Calculated properties

WMo in Amm2, (010) surface, 8.9 Å film by PBEsol -> E_surf 3.36 J m-2
(100) Fe5 Ga1 surface in #12, 3.4 Å thin film by HSE06 (remark: doubtful: it includes the strain energy of another functional's geometry) -> E_surf 2.01 J m-2
(101̄0) Al1 Cu3 Ti2 surface in #194, 12.8 Å thin film by HSE06 (remark: doubtful: it includes the strain energy of another functional's geometry) -> E_surf 1.82 J m-2
(101̄0) Ag3 Ca2 Mg1 surface in #164, 13.0 Å thin film by vdW-DF2 (remark: doubtful: it includes the strain energy of another functional's geometry) -> E_surf 0.77 J m-2
(010) Mo1 Ta1 W5 surface in #42, 11.2 Å thin film by PBEsol -> E_surf 3.40 J m-2
(110) Al1 Mo1 Ti2 surface in #123, 9.1 Å thin film by r2SCAN+SOC -> E_surf 2.26 J m-2
(110) Au2 Sn1 Sr3 surface in #123, 10.7 Å thin film by PBEsol -> E_surf 0.58 J m-2
(001) Au1 Li2 Sn2 surface in #141, 9.8 Å thin film by PBEsol -> E_surf 0.99 J m-2
(101̄1) Co6 Ge6 Sc1 surface in #191, 7.5 Å thin film by PBEsol -> E_surf 1.82 J m-2
MgMnF4 in C2/c, (001) surface, 7.3 Å film by PET-OMat-S (machine-learned potential) -> E_surf 0.53 J m-2
(100) Ge1 Nb1 Ti1 surface in #139, 11.2 Å thin film by PBEsol -> E_surf 2.34 J m-2
(100) Ag1 Ti2 surface in #139, 4.4 Å thin film by r2SCAN+D3(BJ) -> E_surf 2.33 J m-2
(100) Au2 Si2 Sm1 surface in #139, 4.3 Å thin film by HSE06 (remark: doubtful: it includes the strain energy of another functional's geometry) -> E_surf 1.02 J m-2
MgMnP in P4/nmm, (100) surface, 9.3 Å film by optB86b-vdW (remark: doubtful: it includes the strain energy of another functional's geometry) -> E_surf 1.64 J m-2
(100) Nb1 Ta2 surface in #139, 8.2 Å thin film by vdW-DF-cx (remark: doubtful: it includes the strain energy of another functional's geometry) -> E_surf 2.94 J m-2
(100) Al4 Mo1 Ru1 surface in #65, 4.5 Å thin film by r2SCAN -> E_surf 1.78 J m-2
(100) Rh1 Si1 Ti1 surface in #62, 6.2 Å thin film by rev-vdW-DF2 (remark: doubtful: it includes the strain energy of another functional's geometry) -> E_surf 2.61 J m-2
(101) Mg1 Ni1 Sc1 surface in #123, 9.1 Å thin film by PBEsol -> E_surf 1.53 J m-2
(112̄0) Al4 As1 In1 Sb4 surface in #160, 4.3 Å thin film by LDA (remark: doubtful: it includes the strain energy of another functional's geometry) -> E_surf 0.55 J m-2
(001) Co2 Fe1 surface in #12, 4.0 Å thin film by HSE06 (remark: doubtful: it includes the strain energy of another functional's geometry) -> E_surf 2.40 J m-2
LaSeO3F in P21/m, (010) surface, 7.4 Å film by r2SCAN (remark: doubtful: the cells may differ in a second way, such as a distortion that only some of them made, so their differences needn't come from the stated change) -> E_surf 0.38 J m-2
Zr2TiC2 in C2/m, (010) surface, 4.7 Å film by PET-OMat-S (machine-learned potential) -> E_surf 1.58 J m-2
YbAuIn2 in Cmcm, (001) surface, 15.0 Å film by r2SCAN (remark: doubtful: it includes the strain energy of another functional's geometry) -> E_surf 1.03 J m-2
(001) Sb2 Zn1 surface in #14, 12.9 Å thin film by BEEF-vdW (remark: doubtful: it includes the strain energy of another functional's geometry) -> E_surf 0.45 J m-2